DFT results

With BEEF-vdW on rev-vdW-DF2 geometries, we obtain for an ordered monolayer of the phosphonic acid C2H7O3P (R-PO(OH)2 → RPO3H* + ½ H2, R = ethyl) on bare TiN(100) (remark: this kind of calculation missed its lab check) a SAM packing density with the lowest energy per adsorbate (3.2 vs 3.74 vs 4.48) of 3.20 molecules/nm².